First-principles data

Compound, Symmetry, System, Functional, Remark, Result, observed
Ca2FeCuO4, "C2/m, no. 12", pressurized to 4.5 GPa, r²SCAN, -, largest local magnetic moment (spin contribution) 3.126 μB, -
Rh2O3(II)-type Fe2O3, Pbcn, -1.5% biaxial strain in the (100) plane, HSE, -, largest local magnetic moment (spin contribution) 4.258 μB, "unstrained Fe2O3 (hematite, R-3c): ordered moment = 4.9 μB (for Fe, bulk)"
La2NiO4, "I4/mmm, no. 139", uniaxial [001] strain of +1.5%, LDA+U, not the ground state, largest local magnetic moment (spin contribution) 1.774 μB, "unstrained La2NiO4 (phase not stated): ordered moment = 1.68 μB (for Ni, neutron diffraction)"
KMn2F7, "Cmmm, no. 65", -, MGGAC, -, largest local magnetic moment (spin contribution) 3.790 μB, -
NaHoO2, "R-3m, no. 166", -, GGA-PBEsol, -, largest local magnetic moment (spin contribution) 3.833 μB, -
AgCoTiO4, "Pnma, no. 62", -, PBE+U, -, largest local magnetic moment (spin contribution) 3.060 μB, -
C8H12Cl4N4O2V2, P-1, at 2 GPa, LDA+U, -, largest local magnetic moment (spin contribution) 1.006 μB, -
Ti2Re2S3Te5, P3m1, -, rVV10, doubtful, largest local magnetic moment (spin contribution) 0.530 μB, -
InFeB2O6, "R-3, no. 148", ↑↑↓ spin order, TASK, -, largest local magnetic moment (spin contribution) 4.314 μB, -
WNi7, "Fm-3m, no. 225", -, LDA, doubtful, largest local magnetic moment (spin contribution) 0.000 μB, -
PbMn2Cl6, "P-31m, no. 162", -, r²SCAN, -, largest local magnetic moment (spin contribution) 4.526 μB, -
PtCo3Ga4, "R3, no. 146", antiferromagnetic order between adjacent (0001) planes, r²SCAN, -, largest local magnetic moment (spin contribution) 1.254 μB; relative energy (reference: run with ferromagnetic initial moments) 34.40 meV per Co atom, -
Na2RuBr6, "R-3, no. 148", at the lattice parameters of Ag2RuBr6, HSE, -, largest local magnetic moment (spin contribution) 1.666 μB, -
GdCuO2, P63/mmc, -, r²SCAN, -, largest local magnetic moment (spin contribution) 6.741 μB, -
TiFe2Sn, "P4/mmm, no. 123", at the lattice parameters of TiFe2Al, GGA-PBEsol, -, largest local magnetic moment (spin contribution) 0.000 μB, -
BeMnTe2, "I-42d, no. 122", at the lattice parameters of BeZnTe2, WC, -, largest local magnetic moment (spin contribution) 4.127 μB, -
BaAg2IrF8, "P2/m, no. 10", (100) in-plane biaxial strain of +3%, HSE, -, largest local magnetic moment (spin contribution) 0.808 μB, -
wolframite-type MnMoO4, P2/c, -, PBEsol+SOC, not the ground state, largest local magnetic moment (spin contribution) 4.264 μB; largest orbital moment magnitude on any atom 0.007 μB, -
Cr2NbVO8, P2/m, -, HSE, "doubtful: the run may have ended in a false, metastable or unconverged electronic or spin state", largest local magnetic moment (spin contribution) 2.721 μB, -
C4H8CuN2O4, "P21/c, no. 14", -, PBEsol+D3(BJ), -, largest local magnetic moment (spin contribution) 0.549 μB, -
neptunium disilicide, "C2/c, no. 15", (001) in-plane biaxial strain of +1.5%, HSE, doubtful: the result may have an error that comes from the set-up or the analysis, largest local magnetic moment (spin contribution) 3.604 μB, -
Rb2NiCl5, I4mm, -, LDA, -, largest local magnetic moment (spin contribution) 0.600 μB; hole effective mass (harmonic mean over directions) 1.853 m₀, -
SrMnF6, "P312, no. 149", -, DD-RSH-CAM, -, largest local magnetic moment (spin contribution) 3.111 μB, -
Cs3FeO4, "I4/mmm, no. 139", -, PBEsol+SOC, -, largest local magnetic moment (spin contribution) 2.883 μB; largest orbital moment magnitude on any atom 0.003 μB, -